First-principles data

Q: What does the Bethe-Salpeter equation for an X-ray absorption spectrum (on r2SCAN's bands) give for nitryl fluoride (#41)?
A: The X-ray absorption cross section at the first maximum of the fluorine K edge from the Bethe–Salpeter equation is 4.36 Mb.